compound	symmetry	case	functional	average volume per atom [Å³ per atom]
ordered W₀.₅Mo₀.₅Pt₂	#123	uniaxially strained by +0.8% along [001]	TPSS	15.3